DFT results

one-shot HSE06 on r²SCAN+rVV10 orbitals and geometries predicts that a free-standing (-111) film of 6 cation layers cut from monoclinic (P21/c) ZrO2 (2×1 cell, bare, doped with 2 Y for Zr and 1 O vacancy per 89 Å² cell, dopants in the outermost cation layer) (remark: the same calculation in r2SCAN+rVV10 missed its lab check) has an energy change on moving Y from the middle of the film to this layer (negative if favorable) of -1.044 eV per Y.
RPBE on rescaled r²SCAN geometries predicts that an isolated 3.05 nm thick (10-10) slab of TaN (P-6m2) (asymmetric slab of 24 atomic layers, Ta-terminated top surface) (remark: not checked against measurements) has a per-atom excess energy E_exc vs. bulk (0 K) of 0.112 eV per atom and an energy relative to bulk, normalised to the nominal surface area (T = 0 K) of 2.51 J/m².
r²SCAN+rVV10 predicts that a near-interface V_W in a-HfO2/1L WSe2 (3.2 Å into the 2D WSe2 monolayer from interface 2, 6 Se nearest neighbours) (remark: one site in one model; one charge is only metastable; the same calculation in HSE06 missed its lab check) has a (+1/0) charge transition level above the VBM of monolayer WSe2 of -0.23 eV.
rev-vdW-DF2 predicts that AlF2I adsorbed on Al-terminated Ni2Al3(10-11) (remark: this method missed its lab check on binding energies) has a harmonic ΔG_ads at 200 °C, 10 Pa of -1.38 eV, a harmonic ΔG_ads at 300 °C, 10 Pa of -1.11 eV and a harmonic ΔG_ads at 400 °C, 10 Pa of -0.85 eV.